DFT results

formula & functional & remark & result \\
\hline
CO surface species on a Mo$_3$Si(110) slab with silicon termination & rev-vdW-DF2 & - & change in zero-point energy upon adsorption 0.07 eV; net Bader charge of the adsorbate -0.33 e; change in work function due to adsorption of one adsorbate per 1.35 nm² 0.19 eV; top harmonic vibrational frequency of the adsorbed species 1950 cm⁻¹ \\
Ta(CH3)3Cl2 adsorbed on Si-terminated TaSi2(10-12) & rev-vdW-DF2 & - & change in zero-point energy upon adsorption 0.11 eV; net Bader charge of the adsorbate -1.04 e; change in work function due to adsorption of one adsorbate per 1.53 nm² -0.15 eV; top harmonic vibrational frequency of the adsorbed species 3038 cm⁻¹ \\
SiCl$_2$ on tetragonal MoSi$_2$(112) with Si termination & rev-vdW-DF2 & - & change in zero-point energy upon adsorption 0.05 eV; net Bader charge of the adsorbate -0.12 e; change in work function due to adsorption of one adsorbate per 1.24 nm² 0.35 eV; top harmonic vibrational frequency of the adsorbed species 506 cm⁻¹ \\
CH3C(O)CHCO adsorbed on Cu(111) & rev-vdW-DF2 & - & change in zero-point energy upon adsorption 0.02 eV; net Bader charge of the adsorbate -0.89 e; change in work function due to adsorption of one adsorbate per 0.9 nm² -0.46 eV; top harmonic vibrational frequency of the adsorbed species 3053 cm⁻¹ \\
PF$_3$ surface species on a RuAl(100) slab with aluminum termination & rev-vdW-DF2 & an adsorbate has partly split; some starts fell apart, so it may be short-lived & change in zero-point energy upon adsorption -0.03 eV; net Bader charge of the adsorbate -1.85 e; change in work function due to adsorption of one adsorbate per 1.07 nm² 1.04 eV; top harmonic vibrational frequency of the adsorbed species 690 cm⁻¹ \\
adsorbed CH$_2$CHCHCH$_2$ on Ru(10$\bar{1}$5) & rev-vdW-DF2 & - & change in zero-point energy upon adsorption 0.01 eV; net Bader charge of the adsorbate -0.36 e; change in work function due to adsorption of one adsorbate per 1.35 nm² -0.37 eV; top harmonic vibrational frequency of the adsorbed species 3069 cm⁻¹ \\
SiI$_3$OH on tetragonal WSi$_2$(112) with Si termination & rev-vdW-DF2 & - & change in zero-point energy upon adsorption 0.01 eV; net Bader charge of the adsorbate 0.03 e; change in work function due to adsorption of one adsorbate per 1.24 nm² -0.27 eV; top harmonic vibrational frequency of the adsorbed species 3295 cm⁻¹ \\
O2 adsorbed on Si-terminated ZrSi2(021) (axes c < a < b) & rev-vdW-DF2 & some starts fell apart, so it may be short-lived & change in zero-point energy upon adsorption 0.05 eV; net Bader charge of the adsorbate -1.37 e; change in work function due to adsorption of one adsorbate per 0.92 nm² 0.36 eV; top harmonic vibrational frequency of the adsorbed species 796 cm⁻¹ \\